Relaxed structures from a DFT study of Si on Ga's site at the Ga core of the Lomer edge dislocation in GaP (F-43m)

They can include metastable forms and reference structures, such as a clean host or a free molecule. Learned potentials proposed many of the starting structures, and made any amorphous part.

The defect in the dipole's cell (Ga279P280Si, charge +1), relaxed in r2SCAN:
560
Lattice="19.1433 -19.3605 -1.9294 19.1434 19.3605 1.9258 0 0 15.4207" pbc="T T T"
Ga 19.169 -17.3 -0.002
P 17.365 -15.867 -0.002
P 21.185 -15.92 -0.002
Ga 19.659 -11.774 -0.002
Ga 23.496 -11.807 -0.002
Ga 15.91 -11.671 -0.003
Ga 12.148 -11.511 -0.001
P 25.493 -10.459 -0.003
P 21.595 -10.391 -0.003
P 10.207 -10.258 -0.002
P 14.076 -10.261 -0.003
P 17.822 -10.338 -0.002
Ga 8.28 -6.407 0.02
Ga 12.132 -6.406 0.02
Ga 15.885 -6.317 -0.003
Ga 19.598 -6.224 -0.002
Ga 23.452 -6.21 -0.002
Ga 27.379 -6.128 -0.003
Ga 31.322 -6.128 -0.003
P 6.447 -5.025 -0.008
P 13.966 -5.025 -0.007
P 17.66 -4.839 -0.002
P 21.47 -4.827 -0.002
P 25.355 -4.772 -0.003
P 33.346 -4.772 -0.003
P 29.351 -4.658 -0.003
Ga 9.002 -1.189 -0.018
Ga 11.416 -1.189 -0.02
Ga 5.319 -0.79 -0.005
Ga 15.094 -0.789 -0.006
Ga 1.467 -0.714 -0.001
Ga 18.948 -0.714 -0.003
Ga 22.831 -0.67 -0.003
Ga 35.87 -0.67 -0.004
Ga 26.782 -0.576 -0.003
Ga 31.92 -0.576 -0.003
P 10.206 -5.119 0.062
P 18.787 -18.647 1.925
Ga 21.398 -14.554 1.925
Ga 17.584 -14.507 1.926
P 23.408 -13.205 1.925
P 19.544 -13.14 1.925
P 15.836 -12.993 1.926
Ga 10.207 -8.976 1.926
Ga 14.078 -8.975 1.926
Ga 17.83 -9.001 1.926
Ga 21.602 -9.001 1.925
Ga 25.486 -9.027 1.925
P 8.271 -7.715 1.926
P 12.143 -7.715 1.926
P 15.951 -7.628 1.926
P 19.693 -7.592 1.926
P 23.532 -7.615 1.925
P 27.418 -7.565 1.925
Si 10.209 -3.862 1.926
Ga 6.569 -3.743 1.926
Ga 13.846 -3.744 1.927
Ga 17.456 -3.485 1.926
Ga 21.281 -3.453 1.925
Ga 25.221 -3.374 1.925
Ga 33.48 -3.374 1.925
Ga 29.351 -3.226 1.925
P 8.493 -2.482 1.927
P 11.923 -2.482 1.927
P 4.943 -2.127 1.927
P 15.471 -2.127 1.927
P 19.273 -2.064 1.926
P 23.14 -2.033 1.925
P 35.561 -2.033 1.924
P 27.151 -1.928 1.925
P 31.551 -1.928 1.924
Ga 7.865 1.84 1.927
Ga 12.549 1.841 1.926
Ga 3.886 2.014 1.927
Ga 16.529 2.014 1.926
Ga 20.389 2.06 1.925
Ga 24.174 2.118 1.925
Ga 34.528 2.119 1.924
Ga 27.701 2.574 1.924
Ga 31.001 2.574 1.924
P 10.207 2.987 1.927
P 5.992 3.328 1.927
P 14.422 3.328 1.927
P 18.373 3.44 1.926
P 22.193 3.493 1.925
P 25.758 3.771 1.924
P 32.944 3.771 1.924
P 29.351 4.12 1.924
Ga 8.27 7.416 1.927
Ga 12.145 7.416 1.927
Ga 16.062 7.553 1.926
Ga 19.899 7.586 1.926
Ga 23.647 7.689 1.924
Ga 27.41 7.85 1.925
P 10.207 8.881 1.927
P 14.065 8.902 1.926
P 17.963 8.969 1.926
P 21.736 9.023 1.925
P 25.481 9.1 1.924
Ga 23.672 13.043 1.924
Ga 16.106 13.15 1.926
Ga 19.96 13.137 1.926
P 18.087 14.533 1.926
P 21.897 14.521 1.925
Ga 8.281 -6.405 3.832
Ga 12.133 -6.407 3.833
P 10.207 -5.119 3.791
P 7.427 0.505 3.843
P 12.987 0.505 3.843
Ga 19.169 -17.301 3.853
P 17.365 -15.867 3.853
P 21.185 -15.921 3.852
Ga 19.659 -11.774 3.853
Ga 23.496 -11.808 3.853
Ga 15.911 -11.671 3.855
Ga 12.148 -11.511 3.854
P 25.493 -10.459 3.853
P 21.595 -10.391 3.853
P 10.207 -10.258 3.855
P 14.077 -10.261 3.855
P 17.822 -10.338 3.854
Ga 15.886 -6.317 3.855
Ga 19.598 -6.224 3.853
Ga 23.452 -6.211 3.852
Ga 27.379 -6.128 3.852
Ga 31.322 -6.128 3.852
P 6.446 -5.026 3.861
P 13.966 -5.026 3.861
P 17.66 -4.839 3.854
P 21.47 -4.827 3.853
P 25.355 -4.772 3.852
P 33.346 -4.772 3.852
P 29.351 -4.658 3.852
Ga 8.999 -1.19 3.872
Ga 11.413 -1.188 3.873
Ga 5.32 -0.79 3.859
Ga 15.095 -0.789 3.859
Ga 1.467 -0.714 3.856
Ga 18.947 -0.714 3.854
Ga 22.831 -0.67 3.853
Ga 35.87 -0.67 3.852
Ga 26.782 -0.577 3.853
Ga 31.92 -0.576 3.852
P 3.519 0.666 3.854
P 16.895 0.667 3.852
P 20.77 0.714 3.853
P 24.657 0.785 3.853
P 34.045 0.786 3.851
P 28.231 1.294 3.852
P 30.471 1.294 3.852
Ga 10.207 4.455 3.856
Ga 6.154 4.714 3.855
Ga 14.26 4.714 3.854
Ga 18.16 4.807 3.854
Ga 21.974 4.853 3.853
Ga 25.658 5.091 3.852
Ga 33.044 5.091 3.852
Ga 29.351 5.365 3.852
P 8.248 5.969 3.854
P 12.166 5.969 3.854
P 16.15 6.156 3.854
P 20.014 6.22 3.853
P 23.722 6.367 3.853
P 27.417 6.57 3.852
P 31.284 6.57 3.852
Ga 10.207 10.326 3.854
Ga 14.072 10.334 3.854
Ga 17.955 10.359 3.854
Ga 21.727 10.36 3.853
Ga 25.479 10.385 3.853
P 16.026 11.746 3.854
P 23.606 11.733 3.853
P 12.14 11.796 3.854
P 19.864 11.768 3.853
Ga 18.277 15.907 3.853
Ga 22.102 15.875 3.853
P 20.284 17.296 3.853
P 18.785 -18.646 5.781
Ga 21.398 -14.554 5.78
Ga 17.584 -14.507 5.781
P 23.409 -13.207 5.779
P 19.544 -13.141 5.781
P 15.835 -12.993 5.782
Ga 10.207 -8.963 5.777
Ga 14.063 -8.956 5.773
Ga 17.827 -8.999 5.781
Ga 21.602 -9.001 5.78
Ga 25.486 -9.027 5.78
P 8.286 -7.684 5.768
P 12.129 -7.685 5.769
P 15.949 -7.626 5.783
P 19.692 -7.592 5.781
P 23.532 -7.615 5.78
P 27.418 -7.566 5.78
Ga 10.207 -3.859 5.78
Ga 6.564 -3.715 5.788
Ga 13.851 -3.714 5.789
Ga 17.473 -3.484 5.783
Ga 21.29 -3.453 5.781
Ga 25.225 -3.374 5.78
Ga 33.477 -3.374 5.78
Ga 29.351 -3.226 5.78
P 8.441 -2.428 5.787
P 11.973 -2.429 5.786
P 4.911 -2.127 5.784
P 15.503 -2.126 5.783
P 19.288 -2.064 5.781
P 23.146 -2.032 5.781
P 35.555 -2.032 5.779
P 27.153 -1.928 5.78
P 31.549 -1.928 5.78
Ga 7.866 1.826 5.781
Ga 12.548 1.827 5.781
Ga 3.886 2.012 5.783
Ga 16.529 2.012 5.781
Ga 20.389 2.06 5.781
Ga 24.174 2.118 5.781
Ga 34.528 2.119 5.779
Ga 27.701 2.574 5.78
Ga 31.001 2.574 5.78
P 10.207 2.981 5.78
P 5.995 3.322 5.778
P 14.419 3.322 5.777
P 18.373 3.439 5.781
P 22.193 3.493 5.781
P 25.758 3.771 5.78
P 32.944 3.771 5.78
P 29.351 4.12 5.78
Ga 8.27 7.415 5.782
Ga 12.145 7.415 5.782
Ga 16.062 7.552 5.782
Ga 19.899 7.586 5.781
Ga 23.647 7.689 5.781
Ga 27.41 7.85 5.78
P 10.207 8.881 5.782
P 14.065 8.901 5.781
P 17.963 8.969 5.781
P 21.736 9.023 5.781
P 25.481 9.1 5.782
Ga 23.671 13.043 5.782
Ga 16.106 13.15 5.782
Ga 19.959 13.137 5.781
P 18.087 14.533 5.781
P 21.897 14.521 5.781
Ga 19.167 -17.3 7.709
P 17.363 -15.865 7.71
P 21.183 -15.92 7.708
Ga 19.658 -11.773 7.708
Ga 23.496 -11.81 7.708
Ga 15.905 -11.663 7.706
Ga 12.146 -11.503 7.708
P 25.493 -10.46 7.708
P 21.595 -10.392 7.708
P 17.821 -10.337 7.709
P 10.207 -10.248 7.707
P 14.071 -10.249 7.704
Ga 8.291 -6.409 7.708
Ga 12.123 -6.409 7.709
Ga 15.879 -6.31 7.71
Ga 19.598 -6.224 7.708
Ga 23.453 -6.211 7.708
Ga 27.38 -6.128 7.708
Ga 31.322 -6.129 7.707
P 10.207 -5.159 7.697
P 6.454 -5.024 7.711
P 13.96 -5.024 7.711
P 17.662 -4.84 7.709
P 21.472 -4.828 7.708
P 25.356 -4.772 7.708
P 33.345 -4.772 7.707
P 29.351 -4.658 7.707
Ga 8.996 -1.185 7.716
Ga 11.417 -1.185 7.715
Ga 5.319 -0.788 7.712
Ga 15.095 -0.788 7.711
Ga 1.464 -0.713 7.711
Ga 18.95 -0.713 7.709
Ga 22.833 -0.67 7.709
Ga 35.868 -0.67 7.707
Ga 26.783 -0.576 7.708
Ga 31.919 -0.576 7.708
P 7.424 0.514 7.71
P 12.99 0.514 7.71
P 3.516 0.667 7.71
P 16.898 0.667 7.709
P 20.773 0.715 7.709
P 24.658 0.786 7.709
P 34.044 0.787 7.707
P 28.231 1.295 7.708
P 30.471 1.295 7.708
Ga 10.207 4.452 7.71
Ga 6.155 4.71 7.708
Ga 14.259 4.71 7.707
Ga 18.16 4.806 7.708
Ga 21.975 4.853 7.709
Ga 25.659 5.092 7.708
Ga 33.043 5.092 7.708
Ga 29.351 5.366 7.708
P 8.248 5.966 7.709
P 12.166 5.966 7.708
P 16.149 6.153 7.708
P 20.014 6.22 7.708
P 23.723 6.367 7.709
P 27.418 6.572 7.709
P 31.283 6.572 7.708
Ga 10.207 10.325 7.71
Ga 14.072 10.333 7.709
Ga 17.956 10.358 7.709
Ga 21.73 10.361 7.708
Ga 25.496 10.405 7.699
P 16.026 11.745 7.709
P 23.608 11.735 7.709
P 12.14 11.795 7.709
P 19.866 11.768 7.708
Ga 18.268 15.907 7.709
Ga 22.084 15.876 7.71
P 20.269 17.297 7.709
P 18.785 -18.646 9.636
Ga 21.397 -14.554 9.636
Ga 17.58 -14.502 9.636
P 23.408 -13.207 9.637
P 19.543 -13.14 9.636
P 15.832 -12.986 9.637
Ga 10.207 -8.961 9.637
Ga 14.068 -8.963 9.636
Ga 17.827 -8.998 9.636
Ga 21.602 -9.002 9.635
Ga 25.486 -9.028 9.635
P 8.274 -7.698 9.636
P 12.139 -7.698 9.637
P 15.95 -7.625 9.636
P 19.693 -7.592 9.636
P 23.532 -7.615 9.635
P 27.418 -7.566 9.635
Ga 10.207 -3.877 9.637
Ga 6.57 -3.712 9.637
Ga 13.844 -3.712 9.637
Ga 17.472 -3.483 9.636
Ga 21.29 -3.453 9.636
Ga 25.225 -3.374 9.635
Ga 33.476 -3.374 9.635
Ga 29.351 -3.226 9.635
P 8.449 -2.431 9.637
P 11.965 -2.431 9.637
P 4.912 -2.128 9.637
P 15.501 -2.127 9.636
P 19.289 -2.064 9.636
P 23.147 -2.033 9.636
P 35.554 -2.033 9.635
P 27.153 -1.928 9.635
P 31.549 -1.928 9.635
Ga 7.86 1.835 9.637
Ga 12.554 1.835 9.637
Ga 3.884 2.014 9.638
Ga 16.531 2.014 9.636
Ga 20.391 2.061 9.637
Ga 24.175 2.119 9.636
Ga 34.526 2.12 9.635
Ga 27.701 2.575 9.636
Ga 31.001 2.575 9.636
P 10.207 2.983 9.637
P 5.99 3.328 9.637
P 14.424 3.328 9.637
P 18.375 3.44 9.637
P 22.195 3.495 9.637
P 25.758 3.773 9.636
P 32.943 3.773 9.636
P 29.351 4.122 9.636
Ga 8.27 7.413 9.637
Ga 12.145 7.413 9.637
Ga 16.062 7.55 9.636
Ga 19.9 7.587 9.636
Ga 23.654 7.697 9.633
Ga 27.412 7.857 9.634
P 10.207 8.879 9.637
P 14.065 8.9 9.637
P 17.962 8.967 9.636
P 21.737 9.024 9.636
P 25.487 9.112 9.63
Ga 16.105 13.149 9.637
Ga 19.959 13.137 9.636
Ga 23.679 13.051 9.636
P 18.086 14.532 9.636
P 21.895 14.52 9.637
Ga 19.168 -17.3 11.563
P 17.364 -15.865 11.563
P 21.185 -15.921 11.564
Ga 19.657 -11.773 11.563
Ga 23.495 -11.808 11.563
Ga 15.904 -11.663 11.567
Ga 12.145 -11.503 11.566
P 25.493 -10.459 11.563
P 21.594 -10.391 11.563
P 17.821 -10.336 11.564
P 10.207 -10.248 11.566
P 14.071 -10.248 11.57
Ga 8.291 -6.409 11.564
Ga 12.122 -6.409 11.565
Ga 15.879 -6.31 11.563
Ga 19.598 -6.224 11.563
Ga 23.453 -6.211 11.563
Ga 27.38 -6.128 11.563
Ga 31.322 -6.128 11.562
P 10.206 -5.159 11.577
P 6.454 -5.024 11.562
P 13.96 -5.024 11.562
P 17.662 -4.841 11.563
P 21.472 -4.828 11.563
P 25.356 -4.772 11.563
P 33.345 -4.772 11.562
P 29.351 -4.658 11.563
Ga 8.996 -1.185 11.559
Ga 11.418 -1.185 11.558
Ga 5.319 -0.788 11.563
Ga 15.094 -0.788 11.562
Ga 1.464 -0.714 11.565
Ga 18.95 -0.714 11.563
Ga 22.833 -0.67 11.563
Ga 35.868 -0.67 11.562
Ga 26.783 -0.576 11.563
Ga 31.919 -0.576 11.562
P 7.424 0.514 11.565
P 12.99 0.514 11.564
P 3.516 0.667 11.565
P 16.898 0.667 11.564
P 20.773 0.714 11.563
P 24.658 0.786 11.563
P 34.044 0.786 11.562
P 28.231 1.294 11.563
P 30.471 1.294 11.563
Ga 10.207 4.452 11.564
Ga 6.154 4.71 11.567
Ga 14.26 4.71 11.566
Ga 18.161 4.807 11.564
Ga 21.978 4.858 11.564
Ga 25.66 5.096 11.563
Ga 33.041 5.096 11.562
Ga 29.351 5.37 11.563
P 8.248 5.967 11.565
P 12.166 5.967 11.565
P 16.149 6.153 11.566
P 20.015 6.22 11.564
P 23.726 6.375 11.563
P 27.419 6.577 11.563
P 31.283 6.578 11.562
Ga 10.207 10.325 11.564
Ga 14.072 10.333 11.564
Ga 17.956 10.358 11.564
Ga 21.73 10.363 11.563
Ga 25.489 10.397 11.563
P 16.025 11.745 11.564
P 23.608 11.736 11.563
P 12.14 11.795 11.564
P 19.864 11.768 11.564
Ga 18.268 15.907 11.564
Ga 22.085 15.878 11.564
P 20.269 17.296 11.564
P 18.787 -18.646 13.491
Ga 21.397 -14.553 13.491
Ga 17.583 -14.506 13.49
P 23.408 -13.205 13.491
P 19.544 -13.14 13.491
P 15.835 -12.993 13.491
Ga 10.207 -8.964 13.496
Ga 14.062 -8.955 13.5
Ga 17.827 -8.999 13.491
Ga 21.601 -9.001 13.491
Ga 25.486 -9.027 13.49
P 8.285 -7.684 13.505
P 12.128 -7.684 13.504
P 15.949 -7.625 13.49
P 19.691 -7.592 13.491
P 23.532 -7.614 13.491
P 27.418 -7.565 13.49
Ga 10.206 -3.859 13.493
Ga 6.563 -3.715 13.485
Ga 13.85 -3.715 13.485
Ga 17.473 -3.484 13.489
Ga 21.29 -3.454 13.49
Ga 25.225 -3.374 13.49
Ga 33.477 -3.374 13.49
Ga 29.351 -3.226 13.49
P 8.441 -2.429 13.489
P 11.972 -2.429 13.487
P 4.911 -2.127 13.491
P 15.503 -2.127 13.49
P 19.288 -2.064 13.491
P 23.146 -2.032 13.491
P 35.555 -2.032 13.49
P 27.153 -1.928 13.49
P 31.549 -1.928 13.49
Ga 7.866 1.827 13.493
Ga 12.548 1.827 13.493
Ga 3.886 2.012 13.493
Ga 16.529 2.012 13.491
Ga 20.39 2.06 13.491
Ga 24.175 2.119 13.491
Ga 34.527 2.12 13.489
Ga 27.701 2.575 13.49
Ga 31.001 2.575 13.49
P 10.207 2.981 13.494
P 5.995 3.322 13.496
P 14.419 3.322 13.496
P 18.373 3.44 13.492
P 22.194 3.495 13.49
P 25.758 3.772 13.489
P 32.944 3.773 13.489
P 29.351 4.122 13.489
Ga 8.27 7.415 13.492
Ga 12.145 7.415 13.492
Ga 16.063 7.553 13.492
Ga 19.901 7.587 13.491
Ga 23.654 7.697 13.493
Ga 27.412 7.857 13.492
P 10.207 8.881 13.492
P 14.065 8.901 13.492
P 17.963 8.969 13.492
P 21.737 9.024 13.491
P 25.487 9.112 13.496
Ga 16.105 13.149 13.492
Ga 19.959 13.137 13.491
Ga 23.678 13.05 13.489
P 18.086 14.532 13.491
P 21.895 14.52 13.49
P 7.428 0.504 15.431
P 12.988 0.506 15.43
P 3.519 0.666 15.422
P 16.895 0.666 15.42
P 20.771 0.714 15.418
P 24.657 0.786 15.418
P 34.045 0.786 15.417
P 28.231 1.294 15.417
P 30.471 1.295 15.417
Ga 10.207 4.455 15.418
Ga 6.154 4.714 15.42
Ga 14.261 4.714 15.419
Ga 18.161 4.807 15.419
Ga 21.975 4.853 15.418
Ga 25.659 5.092 15.418
Ga 33.043 5.092 15.417
Ga 29.351 5.366 15.417
P 8.248 5.969 15.42
P 12.166 5.969 15.42
P 16.15 6.156 15.419
P 20.014 6.22 15.419
P 23.723 6.367 15.417
P 27.418 6.572 15.417
P 31.283 6.572 15.416
Ga 10.207 10.326 15.42
Ga 14.072 10.334 15.419
Ga 17.957 10.359 15.419
Ga 21.73 10.361 15.418
Ga 25.495 10.405 15.426
P 16.026 11.746 15.42
P 23.609 11.735 15.417
P 12.14 11.796 15.42
P 19.866 11.769 15.419
Ga 18.268 15.907 15.419
Ga 22.084 15.876 15.417
P 20.269 17.297 15.418
